Calculated properties

PET-OMAD-S (machine-learned potential) gives orthorhombic BaYCuTe₃ (Cmcm, No. 63) a ΔE_f of -1.25 eV per atom.